## Nb2W3Mo2 (R-3m)
r2SCAN results
Fermi-level density of states g(EF) in the presence of SOC: 0.43 per eV per atom

## BiNbO4 (C2/c)
r2SCAN results
stiffness matrix element C46: -0.1 GPa